interstitial-type O defect near the boundary of non-crystalline HfO$_2$ on non-crystalline In$_2$O$_3$, 1.4 Å from interface 1 in a-In$_2$O$_3$, coordinated by 2 In and 1 O in the +2 charge state and by 4 In in the -2 charge state | DFT-HSE06 (remark: one site in one model; a metastable level; the glass itself may hold the carrier; its depth differs with its charge; this method missed its lab check) | defect level (+1/0) above E$_V$ of a-In$_2$O$_3$ 0.93 eV | (+1/0) charge transition level below the CBM of amorphous In$_2$O$_3$ 1.11 eV | defect level (+1/0) above E$_V$ of a-HfO$_2$ 1.20 eV | (+1/0) charge transition level below the CBM of amorphous HfO$_2$ 4.35 eV